Crystal; Symmetry; Theory; Excess enthalpy over a mechanical mixture of I-42m NaCd2InS4 and I-42m NaCd2InSe4 [meV/atom]
InCd2NaSe3S; Cm; HSE; 1.923